Calculated properties

When interstitial F in a non-crystalline In-Ga-Zn mixed oxide (In:Ga:Zn = 2:1:3 by moles of metal) (charge -1, as a fluoride ion, with F bonded to Zn at 2.09 Å, In at 2.27 Å, In at 2.37 Å) is calculated with r²SCAN (remark: a learned potential made the glass), the highest harmonic frequency from a partial Hessian of the defect atoms only is 358 1/cm and the Bader effective charge of that F is -0.81 e. When F on O's site in amorphous InGaZnO4 (charge +1, as a fluoride ion, with F bonded to Ga at 2.08 Å, Ga at 2.20 Å, In at 2.22 Å) is calculated with r²SCAN (remark: a learned potential made the glass), the highest harmonic frequency from a partial Hessian of the defect atoms only is 356 1/cm and the Bader effective charge of that F is -0.80 e. We ran r²SCAN on interstitial F in amorphous In-Ga-Zn oxide (In:Ga:Zn = 1:3:2) (charge -1, as a fluoride ion, with F bonded to Ga at 2.00 Å, In at 2.24 Å) (remark: a learned potential made the glass) and found that its highest harmonic frequency from a partial Hessian of the defect atoms only is 351 1/cm and its Bader effective charge of that F is -0.80 e. We ran r²SCAN on interstitial O in amorphous In-Ga oxide (In:Ga = 3:1) (charge -2, as an oxide ion, with O bonded to Ga at 2.11 Å, In at 2.14 Å, In at 2.18 Å, In at 2.22 Å) (remark: a learned potential made the glass) and found that its highest harmonic frequency from a partial Hessian of the defect atoms only is 501 1/cm and its Bader effective charge of that O is -1.32 e.